Calculated properties

A silicon-for-zirconium substitution next to a magnesium-for-zirconium substitution in baddeleyite (zirconium(IV) oxide) (in the q = -2 charge state) was studied in r²SCAN (remark: such values missed their lab check, which had only other elements), where its initial-state Zr 3d core-level shift ΔEB with respect to the perfect crystal for the atom at 3.2 Å from the defect centre equals -0.23 eV, its initial-state Zr 3d core-level shift ΔEB with respect to the perfect crystal for the atom at 3.8 Å from the defect centre equals -0.61 eV and its initial-state Zr 3d core-level shift ΔEB with respect to the perfect crystal for the atom at 4.3 Å from the defect centre equals -0.45 eV.